Relaxed structures from a DFT study of these cases:
- diethylzinc adsorbed on a full inhibitor layer of aniline (bound by aniline + OH* → C6H6N* + H2O; 4.2 per nm²) on amorphous HfO2 with 6.7 OH per nm²
- the reaction O-H* + ZnEt2 → O-ZnEt* + C2H6 (ZnEt2 = diethylzinc) at a full inhibitor layer of aniline (bound by aniline + OH* → C6H6N* + H2O; 4.2 per nm²) on amorphous HfO2 with 6.7 OH per nm²
- the reaction [C6H5N]H* + ZnEt2 → [C6H5N]ZnEt* + C2H6 (ZnEt2 = diethylzinc) at a full inhibitor layer of aniline (bound by aniline + OH* → C6H6N* + H2O; 4.2 per nm²) on amorphous HfO2 with 6.7 OH per nm²
- diethylzinc adsorbed on a full inhibitor layer of aniline (bound by aniline + OH* → C6H6N* + H2O; 4.2 per nm²), less one molecule per cell, on amorphous HfO2 with 6.7 OH per nm²
- the reaction O-H* + ZnEt2 → O-ZnEt* + C2H6 (ZnEt2 = diethylzinc) at a full inhibitor layer of aniline (bound by aniline + OH* → C6H6N* + H2O; 4.2 per nm²), less one molecule per cell, on amorphous HfO2 with 6.7 OH per nm²
- the reaction [C6H6N]* + ZnEt2 → Et* + [C6H6N]ZnEt (ZnEt2 = diethylzinc) at a full inhibitor layer of aniline (bound by aniline + OH* → C6H6N* + H2O; 4.2 per nm²), less one molecule per cell, on amorphous HfO2 with 6.7 OH per nm²

They can include metastable forms and reference structures, such as a clean host or a free molecule. Learned potentials proposed many of the starting structures, and made any amorphous part.

A slab (C34H49Hf28N5O58Zn), relaxed in r2SCAN+rVV10 with the first 49 atoms held:
175
Lattice="11.0452 0 0 -0.3012 10.8186 0 0 0 32.5" pbc="T T F"
H 3.936 6.808 6
O 4.147 7.473 6.655
H 0.503 1.544 7.021
H 2.618 3.776 7.005
O 1.034 0.885 7.479
O 1.971 3.436 7.627
H 6.892 8.544 7.691
O 1.544 9.102 7.869
O 9.528 8.735 8.066
Hf 3.057 7.979 8.209
H 4.377 10.627 8.22
O 2.018 6.307 8.3
O 4.565 9.685 8.312
O 6.901 8.257 8.61
Hf -0.088 9.996 8.559
O 10.165 4.413 8.75
Hf 2.333 1.742 8.914
O 4.261 1.958 8.916
Hf 1.026 4.792 8.981
H 6.879 6.044 8.958
O 9.872 0.572 9.287
O 6.962 5.309 9.578
O 7.571 2.533 9.751
Hf 8.725 8.243 9.782
O 1.72 0.124 9.932
Hf 5.617 9.168 10.042
O 1.548 3.061 10.13
Hf 8.717 4.309 10.109
O 3.958 7.954 10.117
Hf 5.618 2.347 10.356
O 9.403 6.454 10.389
O 10.53 9.066 10.431
O 5.564 0.263 10.567
Hf 8.797 1.012 10.78
O 7.66 9.826 10.836
O 0.983 5.385 10.872
O 5.046 4.194 10.951
O 6.887 7.56 10.973
O 9.74 2.813 11.216
Hf 6.206 5.764 11.69
O 1.466 8.172 11.661
Hf 0.733 10.249 11.7
Hf -0.152 6.857 11.828
Hf 0.517 3.438 11.92
O 7.726 4.499 11.956
O 4.279 2.079 12.061
O 6.846 1.814 12.203
Hf 3.387 7.977 12.179
O 5.192 9.052 12.168
O 9.965 0.194 12.262
O 1.007 1.498 12.355
O 4.176 6.128 12.353
Hf 5.153 0.294 12.646
O 10.274 5.038 12.581
O 2.786 10.183 12.561
Hf 4.044 3.949 12.81
O 9.392 8.109 12.8
Hf 7.371 8.691 12.76
O 2.068 4.075 13.164
O 6.736 6.892 13.481
O 6.703 10.463 13.506
Hf 7.458 3.165 13.568
O 5.793 4.344 13.622
O 0.428 9.917 13.721
O 0.372 6.868 13.914
Hf 10.771 1.076 13.987
O -0.049 3.156 14.191
O 8.844 1.765 14.309
O 2.999 8.082 14.258
O 4.459 0.004 14.568
Hf 10.23 5.155 14.561
O 3.846 2.789 14.726
O 8.271 4.732 14.802
Hf 10.145 8.609 14.751
Hf 2.208 10.075 14.779
O 6.48 1.902 14.941
O 7.906 8.744 14.898
O 1.571 1.22 15.087
Hf 1.882 3.355 15.101
H 5.583 5.024 15.134
Hf 7.89 0.162 15.173
O 3.199 5.199 15.332
Hf 7.455 6.672 15.389
Hf 1.918 6.794 15.376
O 9.607 10.536 15.371
O 9.476 6.83 15.609
O 0.742 5.009 15.801
O 0.945 8.638 15.83
Hf 4.82 1.506 15.869
O 5.765 5.454 16.022
H 7.525 3.847 16.528
O 6.505 0.161 16.714
N 3.091 10.707 16.87
O 2.636 3.374 17.145
H 3.869 10.088 17.109
Hf 4.124 4.878 17.202
H 0.826 0.558 17.262
N 6.893 7.407 17.307
N 2.893 6.868 17.385
H 3.613 7.593 17.408
H 9.343 8.457 17.439
H 6.262 10.389 17.483
N 5.279 2.87 17.611
C 7.632 3.551 17.556
H 9.637 4.279 17.686
H 6.067 6.973 17.705
H 0.616 5.575 17.848
H 2.242 2.896 17.887
C 2.811 0.364 18.059
C 1.464 0.746 18.116
C 7.309 8.416 18.137
C 8.618 8.923 18.095
C 6.55 2.961 18.214
C 8.824 3.79 18.219
H 4.642 2.502 18.323
C 1.94 7.177 18.39
C 0.769 6.424 18.502
C 9.039 9.89 18.991
H 10.071 10.209 18.956
H 5.413 8.611 19.143
C 6.434 8.979 19.096
H 4.624 0.209 19.206
C 3.591 0.55 19.216
N 4.364 5.167 19.218
H 3.043 8.825 19.196
C 0.954 1.371 19.251
H 10.956 1.669 19.258
C 2.124 8.254 19.254
C 10.854 6.759 19.446
C 6.752 2.525 19.533
H 9.941 6.179 19.496
C 8.983 3.447 19.563
H 6.009 1.886 20
C 6.877 9.92 20.017
C 8.187 10.383 19.974
H 9.901 3.685 20.088
C 7.951 2.785 20.203
C 1.173 8.574 20.207
C 3.798 5.848 20.324
C 0.004 7.828 20.307
C 3.071 1.154 20.353
C 1.751 1.597 20.37
H 2.024 4.642 20.366
Zn 5.212 4.069 20.57
H 8.098 7.021 20.552
H 5.476 7.146 20.649
H 8.846 0.285 20.696
H 6.191 10.284 20.776
C 2.572 5.426 20.877
H 1.352 9.41 20.874
C 4.507 6.843 21.024
H 10.296 8.088 21.039
H 3.698 1.281 21.229
H 1.347 2.085 21.249
H 8.053 2.473 21.236
H 7.222 5.757 21.415
C 8.033 6.485 21.502
H 8.959 5.921 21.632
C 2.083 5.976 22.048
C 4.004 7.398 22.195
H 5.624 2.296 22.329
C 5.266 3.332 22.379
H 1.133 5.63 22.442
H 6.887 8.024 22.511
H 4.222 3.286 22.709
C 2.792 6.971 22.718
C 7.796 7.44 22.661
H 4.577 8.161 22.711
H 8.621 8.149 22.763
H 7.145 4.156 23.133
C 6.085 4.119 23.401
H 5.736 5.151 23.478
H 7.696 6.905 23.607
H 2.405 7.399 23.635
H 6.02 3.675 24.4

A slab (C32H43Hf28N5O58Zn), relaxed in r2SCAN+rVV10 with the first 49 atoms held:
167
Lattice="11.0452 0 0 -0.3012 10.8186 0 0 0 32.5" pbc="T T F"
H 3.936 6.808 6
O 4.147 7.473 6.655
H 0.503 1.544 7.021
H 2.618 3.776 7.005
O 1.034 0.885 7.479
O 1.971 3.436 7.627
H 6.892 8.544 7.691
O 1.544 9.102 7.869
O 9.528 8.735 8.066
Hf 3.057 7.979 8.209
H 4.377 10.627 8.22
O 2.018 6.307 8.3
O 4.565 9.685 8.312
O 6.901 8.257 8.61
Hf -0.088 9.996 8.559
O 10.165 4.413 8.75
Hf 2.333 1.742 8.914
O 4.261 1.958 8.916
Hf 1.026 4.792 8.981
H 6.879 6.044 8.958
O 9.872 0.572 9.287
O 6.962 5.309 9.578
O 7.571 2.533 9.751
Hf 8.725 8.243 9.782
O 1.72 0.124 9.932
Hf 5.617 9.168 10.042
O 1.548 3.061 10.13
Hf 8.717 4.309 10.109
O 3.958 7.954 10.117
Hf 5.618 2.347 10.356
O 9.403 6.454 10.389
O 10.53 9.066 10.431
O 5.564 0.263 10.567
Hf 8.797 1.012 10.78
O 7.66 9.826 10.836
O 0.983 5.385 10.872
O 5.046 4.194 10.951
O 6.887 7.56 10.973
O 9.74 2.813 11.216
Hf 6.206 5.764 11.69
O 1.466 8.172 11.661
Hf 0.733 10.249 11.7
Hf -0.152 6.857 11.828
Hf 0.517 3.438 11.92
O 7.726 4.499 11.956
O 4.279 2.079 12.061
O 6.846 1.814 12.203
Hf 3.387 7.977 12.179
O 5.192 9.052 12.168
O 9.968 0.192 12.261
O 1.004 1.498 12.352
O 4.18 6.129 12.355
O 10.276 5.036 12.587
O 2.787 10.191 12.564
Hf 5.154 0.294 12.651
Hf 4.044 3.948 12.815
O 9.394 8.114 12.803
Hf 7.376 8.687 12.762
O 2.069 4.059 13.149
O 6.754 6.882 13.486
O 6.709 10.46 13.5
Hf 7.471 3.16 13.566
O 5.802 4.341 13.622
O 0.432 9.92 13.723
O 0.369 6.87 13.903
Hf 10.778 1.076 13.987
O -0.042 3.158 14.201
O 3.011 8.093 14.247
O 8.854 1.766 14.301
O 4.472 0.01 14.576
Hf 10.239 5.149 14.57
O 3.858 2.783 14.727
O 8.283 4.716 14.826
Hf 10.15 8.616 14.76
Hf 2.22 10.094 14.776
O 6.496 1.9 14.944
O 7.91 8.742 14.906
O 1.579 1.223 15.076
Hf 1.89 3.364 15.099
H 5.65 4.99 15.052
Hf 7.894 0.161 15.167
O 3.193 5.184 15.256
Hf 1.92 6.799 15.341
Hf 7.479 6.658 15.391
O 9.609 10.538 15.38
O 9.49 6.829 15.613
O 0.75 5.025 15.813
O 0.952 8.634 15.827
Hf 4.835 1.522 15.889
O 5.8 5.43 15.957
H 7.663 3.447 16.592
O 6.532 0.134 16.717
N 3.1 10.759 16.867
O 2.655 3.404 17.129
Hf 4.176 4.92 17.113
H 3.875 10.14 17.116
H 0.799 0.494 17.18
H 3.676 7.706 17.19
N 3.012 6.934 17.251
N 6.895 7.334 17.346
H 5.907 7.199 17.536
H 6.327 10.413 17.52
N 5.263 2.865 17.637
C 7.682 3.266 17.656
H 9.458 7.948 17.718
H 9.789 3.612 17.813
H 2.286 2.893 17.861
H 1.041 5.356 18.042
C 2.755 0.34 18.055
C 1.386 0.626 18.078
C 7.39 8.28 18.22
H 4.568 2.626 18.346
C 6.49 2.957 18.323
C 8.767 8.538 18.31
C 8.879 3.364 18.354
C 2.214 7.122 18.403
C 1.213 6.198 18.702
H 3.206 8.901 19.045
N 4.452 5.265 19.088
H 5.469 8.769 19.074
C 6.534 8.996 19.086
H 4.549 0.284 19.25
H 10.751 1.227 19.247
C 9.257 9.462 19.217
C 3.48 0.489 19.253
C 0.77 1.025 19.259
C 2.415 8.196 19.261
H 10.328 9.6 19.281
C 6.538 2.788 19.718
C 8.924 3.159 19.73
Zn 6.198 5.608 19.809
C 0.454 6.344 19.851
H 2.895 3.335 20.011
C 7.038 9.924 19.991
H 10.742 5.605 20.074
C 8.404 10.173 20.058
H 5.618 2.581 20.257
H 9.861 3.241 20.268
C 3.799 5.256 20.327
C 2.848 0.844 20.435
C 1.483 1.111 20.447
C 7.744 2.876 20.406
C 1.646 8.344 20.403
C 3.028 4.145 20.716
H 9.052 6.945 20.728
C 0.663 7.415 20.71
H 6.357 10.451 20.652
H 9.098 0.076 20.763
H 4.472 7.186 20.999
H 1.833 9.18 21.066
H 3.428 0.928 21.348
C 3.928 6.29 21.275
H 0.98 1.378 21.368
H 9.088 5.327 21.422
C 7.123 6.247 21.39
H 7.749 2.745 21.482
C 8.629 6.313 21.506
H 6.704 7.247 21.54
H 0.074 7.518 21.611
C 2.454 4.062 21.974
H 1.87 3.188 22.236
H 6.692 5.623 22.182
C 3.368 6.197 22.54
H 8.936 6.732 22.472
C 2.627 5.081 22.905
H 3.5 7.016 23.238
H 2.185 5.009 23.891

A slab (C28H44Hf28N4O59Zn), relaxed in r2SCAN+rVV10 with the first 49 atoms held:
164
Lattice="11.0452 0 0 -0.3012 10.8186 0 0 0 30" pbc="T T F"
H 3.936 6.808 6
O 4.147 7.473 6.655
H 0.503 1.544 7.021
H 2.618 3.776 7.005
O 1.034 0.885 7.479
O 1.971 3.436 7.627
H 6.892 8.544 7.691
O 1.544 9.102 7.87
O 9.528 8.735 8.066
Hf 3.057 7.979 8.209
H 4.377 10.627 8.22
O 2.018 6.307 8.3
O 4.565 9.685 8.312
O 6.901 8.257 8.61
Hf -0.088 9.996 8.559
O 10.165 4.413 8.75
Hf 2.333 1.742 8.914
O 4.261 1.958 8.916
Hf 1.026 4.792 8.981
H 6.879 6.044 8.958
O 9.872 0.572 9.287
O 6.962 5.309 9.578
O 7.571 2.533 9.751
Hf 8.725 8.243 9.782
O 1.72 0.124 9.932
Hf 5.617 9.168 10.042
O 1.548 3.061 10.13
Hf 8.717 4.309 10.109
O 3.958 7.954 10.117
Hf 5.618 2.347 10.356
O 9.403 6.454 10.389
O 10.53 9.066 10.431
O 5.564 0.263 10.567
Hf 8.797 1.012 10.78
O 7.66 9.826 10.836
O 0.983 5.385 10.872
O 5.046 4.194 10.951
O 6.887 7.56 10.973
O 9.74 2.813 11.216
Hf 6.206 5.764 11.69
O 1.466 8.172 11.661
Hf 0.733 10.249 11.7
Hf -0.152 6.857 11.828
Hf 0.517 3.438 11.92
O 7.726 4.499 11.956
O 4.279 2.079 12.061
O 6.846 1.814 12.203
Hf 3.387 7.977 12.179
O 5.192 9.052 12.168
O 9.963 0.186 12.264
O 0.997 1.492 12.349
O 4.177 6.124 12.351
O 2.789 10.193 12.548
Hf 5.157 0.296 12.643
O 10.284 5.036 12.595
Hf 4.044 3.957 12.817
O 9.399 8.107 12.803
Hf 7.375 8.688 12.761
O 2.072 4.016 13.147
O 6.749 6.885 13.478
O 6.702 10.458 13.508
Hf 7.484 3.153 13.569
O 5.809 4.332 13.612
O 0.434 9.908 13.728
O 0.388 6.867 13.907
Hf 10.78 1.069 13.987
O -0.05 3.154 14.213
O 2.989 8.115 14.238
O 8.855 1.753 14.295
O 4.46 0.044 14.555
Hf 10.246 5.145 14.58
O 3.873 2.827 14.836
O 8.295 4.699 14.827
Hf 10.142 8.617 14.756
Hf 2.232 10.095 14.769
O 7.924 8.746 14.892
O 6.497 1.907 14.953
H 5.722 4.943 14.973
O 1.585 1.222 15.065
Hf 1.875 3.354 15.106
Hf 7.899 0.16 15.169
O 3.192 5.23 15.154
Hf 7.48 6.656 15.388
Hf 1.899 6.832 15.361
O 9.615 10.539 15.381
O 9.494 6.825 15.598
O 0.76 5.036 15.831
Hf 4.857 1.487 15.923
O 5.829 5.379 15.899
O 0.948 8.623 15.864
O 6.534 0.161 16.721
H 7.571 3.5 16.694
N 3.122 10.663 16.838
Hf 4.148 4.904 16.944
H 3.873 9.999 17.044
O 2.593 3.429 17.128
O 3.073 6.758 17.122
H 0.85 0.502 17.22
N 6.924 7.362 17.301
H 6.324 10.418 17.515
H 5.996 7.097 17.615
H 9.493 7.988 17.61
N 5.143 2.911 17.662
C 7.564 3.289 17.754
H 1.971 3.489 17.866
H 3.073 7.303 17.916
H 9.655 3.675 17.986
C 2.812 0.226 18.054
C 1.466 0.609 18.103
C 7.436 8.327 18.142
C 8.815 8.596 18.197
H 4.415 2.632 18.322
C 6.362 2.953 18.384
C 8.735 3.39 18.49
H 1.283 5.304 18.534
N 4.588 5.43 18.953
H 5.538 8.845 19.026
C 6.6 9.074 19.001
C 9.324 9.549 19.064
H 10.395 9.703 19.095
H 4.609 0.006 19.221
C 3.567 0.315 19.233
H 0.44 3.934 19.219
H 5.39 4.846 19.194
C 0.921 1.119 19.274
H 10.921 1.409 19.281
H 10.103 6.003 19.449
C 0.944 4.874 19.483
H 2.456 7.006 19.55
C 6.37 2.719 19.764
C 8.737 3.161 19.863
C 4.507 6.411 19.934
C 7.122 10.031 19.864
C 8.488 10.285 19.899
C -0.084 5.831 20.107
C 3.355 7.2 20.124
H 5.439 2.469 20.265
H 0.355 6.811 20.319
C 3.011 0.81 20.404
C 1.686 1.234 20.431
H 9.653 3.257 20.434
C 7.548 2.824 20.494
H 6.451 10.575 20.52
H 9.193 0.211 20.572
Zn 2.424 4.452 20.689
H 6.48 6.018 20.691
C 5.586 6.622 20.813
H 10.568 5.455 21.054
C 3.317 8.188 21.107
H 2.417 8.78 21.22
H 3.62 0.866 21.3
H 1.253 1.625 21.344
H 7.527 2.646 21.563
C 5.533 7.595 21.793
H 4.624 4.035 21.854
C 4.405 8.4 21.94
C 3.579 3.99 22.178
H 6.39 7.739 22.441
H 3.393 2.952 22.474
H 4.368 9.161 22.71
H 3.587 5.957 23.127
C 3.374 4.918 23.383
H 2.346 4.881 23.752
H 4.025 4.652 24.223

A slab (C28H44Hf28N4O59Zn), relaxed in r2SCAN+rVV10 with the first 49 atoms held:
164
Lattice="11.0452 0 0 -0.3012 10.8186 0 0 0 30" pbc="T T F"
H 3.936 6.808 6
O 4.147 7.473 6.655
H 0.503 1.544 7.021
H 2.618 3.776 7.005
O 1.034 0.885 7.479
O 1.971 3.436 7.627
H 6.892 8.544 7.691
O 1.544 9.102 7.87
O 9.528 8.735 8.066
Hf 3.057 7.979 8.209
H 4.377 10.627 8.22
O 2.018 6.307 8.3
O 4.565 9.685 8.312
O 6.901 8.257 8.61
Hf -0.088 9.996 8.559
O 10.165 4.413 8.75
Hf 2.333 1.742 8.914
O 4.261 1.958 8.916
Hf 1.026 4.792 8.981
H 6.879 6.044 8.958
O 9.872 0.572 9.287
O 6.962 5.309 9.578
O 7.571 2.533 9.751
Hf 8.725 8.243 9.782
O 1.72 0.124 9.932
Hf 5.617 9.168 10.042
O 1.548 3.061 10.13
Hf 8.717 4.309 10.109
O 3.958 7.954 10.117
Hf 5.618 2.347 10.356
O 9.403 6.454 10.389
O 10.53 9.066 10.431
O 5.564 0.263 10.567
Hf 8.797 1.012 10.78
O 7.66 9.826 10.836
O 0.983 5.385 10.872
O 5.046 4.194 10.951
O 6.887 7.56 10.973
O 9.74 2.813 11.216
Hf 6.206 5.764 11.69
O 1.466 8.172 11.661
Hf 0.733 10.249 11.7
Hf -0.152 6.857 11.828
Hf 0.517 3.438 11.92
O 7.726 4.499 11.956
O 4.279 2.079 12.061
O 6.846 1.814 12.203
Hf 3.387 7.977 12.179
O 5.192 9.052 12.168
O 9.964 0.187 12.264
O 1 1.494 12.352
O 4.178 6.126 12.353
Hf 5.157 0.297 12.645
O 10.284 5.038 12.594
O 2.788 10.194 12.552
Hf 4.045 3.953 12.817
O 9.397 8.109 12.804
Hf 7.372 8.689 12.763
O 2.071 4.027 13.144
O 6.749 6.886 13.479
O 6.7 10.458 13.515
Hf 7.482 3.154 13.57
O 5.81 4.337 13.611
O 0.435 9.909 13.729
O 0.388 6.869 13.906
Hf 10.776 1.069 13.987
O -0.05 3.154 14.208
O 2.986 8.115 14.239
O 8.852 1.755 14.304
O 4.457 0.046 14.559
Hf 10.246 5.146 14.579
O 3.873 2.823 14.796
O 8.296 4.7 14.828
Hf 10.14 8.617 14.753
Hf 2.229 10.095 14.771
O 7.92 8.743 14.896
O 6.494 1.912 14.957
H 5.728 4.941 14.977
O 1.579 1.224 15.073
Hf 1.874 3.355 15.096
Hf 7.895 0.159 15.179
O 3.19 5.223 15.168
Hf 7.483 6.658 15.391
Hf 1.897 6.833 15.362
O 9.613 10.537 15.374
O 9.498 6.826 15.601
O 0.761 5.033 15.83
Hf 4.846 1.503 15.918
O 5.837 5.376 15.904
O 0.948 8.622 15.866
O 6.518 0.165 16.721
H 7.606 3.468 16.687
N 3.121 10.671 16.845
Hf 4.155 4.912 16.949
H 3.878 10.01 17.036
O 2.635 3.395 17.102
O 3.089 6.776 17.107
H 0.906 0.674 17.269
N 6.935 7.354 17.311
H 9.447 8.225 17.47
H 6.291 10.422 17.515
N 5.17 2.918 17.661
H 6.051 7.012 17.675
C 7.59 3.3 17.755
H 2.084 3.252 17.881
H 3.109 7.34 17.886
H 9.672 3.719 17.992
C 2.848 0.237 18.075
C 7.403 8.364 18.124
C 8.747 8.776 18.086
C 1.532 0.712 18.152
H 4.448 2.64 18.328
C 6.384 2.98 18.386
C 8.75 3.447 18.499
H 10.277 6.129 18.529
H 1.517 5.157 18.571
N 4.592 5.455 18.948
C 9.212 9.79 18.906
H 10.261 10.053 18.858
C 6.556 9.033 19.036
H 5.523 8.708 19.122
H 0.386 4.013 19.24
H 5.402 4.886 19.197
H 4.328 10.67 19.22
C 3.615 0.238 19.25
C 1.037 1.233 19.342
H 0.014 1.595 19.37
C 0.866 4.98 19.433
C 10.849 6.086 19.463
H 2.421 7.026 19.457
H 0.248 7.077 19.604
C 6.382 2.793 19.774
C 8.364 10.446 19.793
C 8.74 3.282 19.882
C 7.035 10.046 19.859
C 4.433 6.384 19.964
C 3.274 7.176 20.106
H 5.45 2.546 20.274
H 10.126 5.949 20.27
H 9.034 0.422 20.428
C 3.107 0.739 20.44
C 1.82 1.265 20.494
C 7.548 2.949 20.512
H 9.646 3.422 20.46
H 6.357 10.526 20.557
H 6.355 5.967 20.834
C 5.45 6.562 20.923
Zn 1.971 4.81 21.026
C 3.168 8.12 21.126
H 2.265 8.715 21.195
H 3.724 0.709 21.331
H 1.426 1.664 21.421
H 7.517 2.815 21.588
C 5.326 7.486 21.943
C 4.188 8.286 22.05
H 4.896 4.128 22.059
H 3.935 2.696 22.408
C 4.137 3.721 22.73
C 2.869 4.578 22.725
H 6.135 7.598 22.655
H 4.097 9.012 22.848
H 3.11 5.585 23.085
H 2.145 4.171 23.44
H 4.589 3.661 23.726

A slab (C24H34Hf28N4O59), relaxed in r2SCAN+rVV10 with the first 49 atoms held:
149
Lattice="11.0452 0 0 -0.3012 10.8186 0 0 0 30" pbc="T T F"
H 3.936 6.808 6
O 4.147 7.473 6.655
H 0.503 1.544 7.021
H 2.618 3.776 7.005
O 1.034 0.885 7.479
O 1.971 3.436 7.627
H 6.892 8.544 7.691
O 1.544 9.102 7.87
O 9.528 8.735 8.066
Hf 3.057 7.979 8.209
H 4.377 10.627 8.22
O 2.018 6.307 8.3
O 4.565 9.685 8.312
O 6.901 8.257 8.61
Hf -0.088 9.996 8.559
O 10.165 4.413 8.75
Hf 2.333 1.742 8.914
O 4.261 1.958 8.916
Hf 1.026 4.792 8.981
H 6.879 6.044 8.958
O 9.872 0.572 9.287
O 6.962 5.309 9.578
O 7.571 2.533 9.751
Hf 8.725 8.243 9.782
O 1.72 0.124 9.932
Hf 5.617 9.168 10.042
O 1.548 3.061 10.13
Hf 8.717 4.309 10.109
O 3.958 7.954 10.117
Hf 5.618 2.347 10.356
O 9.403 6.454 10.389
O 10.53 9.066 10.431
O 5.564 0.263 10.567
Hf 8.797 1.012 10.78
O 7.66 9.826 10.836
O 0.983 5.385 10.872
O 5.046 4.194 10.951
O 6.887 7.56 10.973
O 9.74 2.813 11.216
Hf 6.206 5.764 11.69
O 1.466 8.172 11.661
Hf 0.733 10.249 11.7
Hf -0.152 6.857 11.828
Hf 0.517 3.438 11.92
O 7.726 4.499 11.956
O 4.279 2.079 12.061
O 6.846 1.814 12.203
Hf 3.387 7.977 12.179
O 5.192 9.052 12.168
O 9.965 0.186 12.263
O 1 1.493 12.351
O 4.178 6.126 12.353
Hf 5.155 0.297 12.647
O 10.283 5.037 12.591
O 2.79 10.193 12.554
Hf 4.044 3.953 12.818
O 9.398 8.109 12.802
Hf 7.373 8.69 12.761
O 2.07 4.025 13.144
O 6.75 6.886 13.478
O 6.702 10.459 13.512
Hf 7.481 3.154 13.568
O 5.809 4.337 13.614
O 0.438 9.911 13.728
O 0.386 6.868 13.906
Hf 10.778 1.07 13.987
O -0.049 3.155 14.207
O 2.988 8.112 14.241
O 8.853 1.756 14.3
O 4.461 0.042 14.564
Hf 10.245 5.149 14.576
O 3.873 2.812 14.791
O 8.294 4.706 14.819
Hf 10.142 8.617 14.752
Hf 2.232 10.091 14.772
O 7.92 8.745 14.895
O 6.496 1.908 14.956
H 5.72 4.95 14.983
O 1.58 1.226 15.075
Hf 1.875 3.355 15.099
Hf 7.896 0.16 15.176
O 3.185 5.209 15.172
Hf 7.481 6.659 15.388
Hf 1.899 6.826 15.366
O 9.614 10.538 15.375
O 9.497 6.828 15.601
O 0.755 5.035 15.829
Hf 4.85 1.504 15.922
O 5.83 5.39 15.906
O 0.948 8.622 15.863
H 7.623 3.47 16.622
O 6.524 0.163 16.724
N 3.12 10.677 16.852
Hf 4.153 4.905 16.961
H 3.865 10.004 17.049
O 2.622 3.419 17.115
O 3.052 6.755 17.125
H 0.908 0.695 17.249
N 6.931 7.35 17.314
H 9.441 8.236 17.494
H 6.287 10.41 17.509
N 5.21 2.926 17.658
C 7.628 3.348 17.695
H 6.031 7.026 17.654
H 2.207 3.025 17.892
H 9.711 3.806 17.872
H 2.951 7.223 17.965
C 2.84 0.252 18.076
C 1.527 0.74 18.136
C 7.391 8.352 18.136
C 8.731 8.777 18.109
H 4.511 2.657 18.354
C 6.437 3.04 18.36
C 8.803 3.543 18.408
C 9.177 9.803 18.927
H 10.221 10.084 18.882
N 4.477 5.411 18.977
H 5.504 8.661 19.13
C 6.532 9.004 19.05
H 4.305 10.681 19.241
C 3.595 0.255 19.26
C 1.027 1.284 19.315
H 0.009 1.66 19.329
H 5.365 5.019 19.292
H 1.924 6.127 19.338
C 6.468 2.908 19.755
C 8.824 3.432 19.795
C 8.316 10.448 19.809
C 6.993 10.024 19.875
C 3.989 6.266 19.955
C 2.625 6.614 20.009
H 5.55 2.666 20.283
H 9.738 3.607 20.349
H 8.969 0.436 20.439
C 3.081 0.778 20.439
C 1.8 1.319 20.472
C 7.648 3.105 20.461
H 6.306 10.495 20.571
H 5.889 6.55 20.92
C 4.836 6.814 20.934
C 2.155 7.524 20.95
H 1.102 7.782 20.955
H 3.69 0.764 21.336
H 1.403 1.742 21.387
H 7.643 3.01 21.541
C 4.354 7.702 21.882
C 3.014 8.081 21.888
H 5.037 8.111 22.618
H 2.643 8.785 22.622
